Simulation summary

[DFT-r2SCAN] AgPdO(PO₄) (P1̄, no. 2): ratio of bulk to shear moduli (K/G) = 2.70, vl = 5.18 km/s, transverse sound velocity = 2.58 km/s, average speed of sound = 2.90 km/s, ΘD = 378 K, minimum lattice thermal conductivity = 1.1 W/mK
[r2SCAN+rVV10] K2Sb2Se3S (P1): ratio of bulk to shear moduli (K/G) = 2.36, vl = 2.77 km/s, transverse sound velocity = 1.44 km/s, average speed of sound = 1.61 km/s, ΘD = 152 K, minimum lattice thermal conductivity = 0.32 W/mK
[DFT-r2SCAN] Co₅Ga₃ (Cmmm, no. 65) (remark: metallic, and in good metals electrons carry most of the heat): ratio of bulk to shear moduli (K/G) = 2.14, vl = 5.88 km/s, transverse sound velocity = 3.16 km/s, average speed of sound = 3.52 km/s, ΘD = 464 K, minimum lattice thermal conductivity = 1.3 W/mK
[DFT-r2SCAN] GeSe (R3m, no. 160): ratio of bulk to shear moduli (K/G) = 1.48, vl = 3.36 km/s, transverse sound velocity = 2.01 km/s, average speed of sound = 2.22 km/s, ΘD = 230 K, minimum lattice thermal conductivity = 0.50 W/mK
[DFT-r2SCAN] Sn4(C2O4)(PO4)2 (P21/c): ratio of bulk to shear moduli (K/G) = 1.09, vl = 3.21 km/s, transverse sound velocity = 2.06 km/s, average speed of sound = 2.27 km/s, ΘD = 271 K, minimum lattice thermal conductivity = 0.66 W/mK
[DFT-r2SCAN] Zr₂Pt₂InSb (I4̄2d, no. 122): ratio of bulk to shear moduli (K/G) = 2.17, vl = 4.71 km/s, transverse sound velocity = 2.52 km/s, average speed of sound = 2.81 km/s, ΘD = 300 K, minimum lattice thermal conductivity = 0.70 W/mK
[r2SCAN+U] PbFe3O(PO4)3 (P21/m): ratio of bulk to shear moduli (K/G) = 2.16, vl = 5.77 km/s, transverse sound velocity = 3.09 km/s, average speed of sound = 3.45 km/s, ΘD = 442 K, minimum lattice thermal conductivity = 1.2 W/mK
[DFT-r2SCAN] BaMg₅Al₂ (Immm, no. 71) (remark: metallic, and in good metals electrons carry most of the heat): ratio of bulk to shear moduli (K/G) = 1.45, vl = 5.38 km/s, transverse sound velocity = 3.22 km/s, average speed of sound = 3.57 km/s, ΘD = 357 K, minimum lattice thermal conductivity = 0.74 W/mK
[r2SCAN+rVV10] HgCd₄Te₅ (R3m, no. 160): ratio of bulk to shear moduli (K/G) = 3.17, vl = 3.14 km/s, transverse sound velocity = 1.48 km/s, average speed of sound = 1.66 km/s, ΘD = 152 K, minimum lattice thermal conductivity = 0.32 W/mK
[r2SCAN+U] HgCr₂O₄ (Fd3̄m, no. 227): ratio of bulk to shear moduli (K/G) = 3.48, vl = 5.78 km/s, transverse sound velocity = 2.64 km/s, average speed of sound = 2.97 km/s, ΘD = 389 K, minimum lattice thermal conductivity = 1.2 W/mK
[DFT-r2SCAN] V₃GeN (Cmcm, no. 63) (remark: metallic, and in good metals electrons carry most of the heat): ratio of bulk to shear moduli (K/G) = 2.49, vl = 6.90 km/s, transverse sound velocity = 3.53 km/s, average speed of sound = 3.95 km/s, ΘD = 518 K, minimum lattice thermal conductivity = 1.5 W/mK
[DFT-r2SCAN] Sr2ZrPt4Ga3 (P-4m2) (remark: metallic, and in good metals electrons carry most of the heat): ratio of bulk to shear moduli (K/G) = 4.45, vl = 3.44 km/s, transverse sound velocity = 1.43 km/s, average speed of sound = 1.62 km/s, ΘD = 176 K, minimum lattice thermal conductivity = 0.47 W/mK
[DFT-r2SCAN] SrAg₂GaF₈ (P2/m, no. 10): ratio of bulk to shear moduli (K/G) = 3.73, vl = 3.41 km/s, transverse sound velocity = 1.52 km/s, average speed of sound = 1.71 km/s, ΘD = 211 K, minimum lattice thermal conductivity = 0.61 W/mK
[DFT-r2SCAN] Ru₂MnAl (P4/mmm, no. 123) (remark: metallic, and in good metals electrons carry most of the heat): ratio of bulk to shear moduli (K/G) = 1.65, vl = 6.63 km/s, transverse sound velocity = 3.84 km/s, average speed of sound = 4.27 km/s, ΘD = 537 K, minimum lattice thermal conductivity = 1.4 W/mK
[DFT-r2SCAN] IrF₃ (R3̄c, no. 167): ratio of bulk to shear moduli (K/G) = 2.27, vl = 3.53 km/s, transverse sound velocity = 1.86 km/s, average speed of sound = 2.08 km/s, ΘD = 270 K, minimum lattice thermal conductivity = 0.77 W/mK
[DFT-r2SCAN] Zr₂TiN₂ (C2/m, no. 12) (remark: metallic, and in good metals electrons carry most of the heat): ratio of bulk to shear moduli (K/G) = 1.66, vl = 7.60 km/s, transverse sound velocity = 4.39 km/s, average speed of sound = 4.88 km/s, ΘD = 610 K, minimum lattice thermal conductivity = 1.6 W/mK